* In2ZrBr6 [Fm-3m]: HSEsol total magnetic moment per atom 0.00 μB per atom
* CrOsO4 [P21/c]: r2SCAN+U mean atomic volume 10.4 Å^3/atom